- Cu5Al4(110) (No. 139), 22.2-Å-thick slab: DFT (PBEsol) surface energy 1.50 J m-2
- Sr4Cu2Al3(010) (No. 12), 4.0-Å-thick slab: DFT (PBEsol) surface energy 0.76 J m-2